1. Ni replacing Al at the coincidence interface of RhAl(110) with O-terminated α-quartz SiO2(0001), Γ = 1/1.25 atoms/nm², 10:6 interface supercell, twisted by 0°, SiO2 lattice strained 0.9% and -1.1%: DFT-r2SCAN (remark: not checked against measurements; an idealized interface, with no sites tried inside the SiO2; the partner has distorted; the conductor would break within itself first; the fracture surfaces are metastable; the bare oxygen-rich face may have a lower form) free-surface segregation energy from a substitutional site in bulk RhAl (negative if bound) (solute on the RhAl fracture surface) -0.58 eV